Computed values

TiTaMo4 (Cmmm)
functional: EAM (force field)
lowest optical phonon frequency at Γ (imaginary shown as negative): 119.3 cm^-1